{"compound": "MgAl2I8", "space_group": "C2/m", "method": "r²SCAN+rVV10", "calculated E_gap [eV]": 3.23}
{"compound": "C4H3KO4", "space_group": "Pbcm", "method": "hybrid DFT (HSE06)", "calculated E_gap [eV]": 4.72}
{"compound": "Na3FeSiO4(CO3)", "space_group": "P2_1/m", "method": "hybrid DFT (HSE06)", "calculated E_gap [eV]": 4.06}
{"compound": "TlPbNpBr6", "space_group": "Cc", "method": "hybrid DFT (HSE06)", "calculated E_gap [eV]": 3.22}
{"compound": "Y2Ni4GeAs3", "space_group": "P-4m2", "method": "DFT (r2SCAN)", "calculated E_gap [eV]": 0.00}
{"compound": "Y2Co3Si", "space_group": "P6_3/mmc", "method": "DFT (r2SCAN)", "calculated E_gap [eV]": 0.00}
{"compound": "La2Pd3Zn2", "space_group": "Cmcm", "method": "DFT (r2SCAN)", "calculated E_gap [eV]": 0.00}
{"compound": "CsRbAgF4", "space_group": "Cmcm", "method": "DFT (r2SCAN)", "calculated E_gap [eV]": 0.00}